DFT results

Crystal	Symmetry	Theory	Result
SbSiTe3	R-3	PBEsol, on the structure from r2SCAN+rVV10	ε∞ (PBEsol) 18.00
RbNi4Sb2	R-3m, rhombohedral	r2SCAN	formation energy from the elements -0.22 eV/atom